MoSCl in F-43m by HSE06 -> computed VBM–CBM gap 1.83 eV
Ca4 Co1 O14 Si4 Zn1 in P4̄, #81 by r2SCAN+U -> cell volume per atom 12.7 A^3/atom
Ag1 B2 O16 S4 in P1̄, #2 by r2SCAN -> compression modulus 25 GPa
Au2 Hf1 Pd2 in C2/m, #12 by r2SCAN -> abs. cross section per particle volume (small sphere in water, 400–700 nm) 12 μm²/μm³, abs. cross section per particle volume (small sphere in water, 700–1350 nm) 6.6 μm²/μm³